DFT results

vacancy–substitutional complex V_Se–Ni_W in a freestanding 2H-WSe2 sheet was studied in HSE06 hybrid DFT (remark: not checked against measurements), where its binding energy (positive if they attract) (between neutral defects) equals 1.65 eV.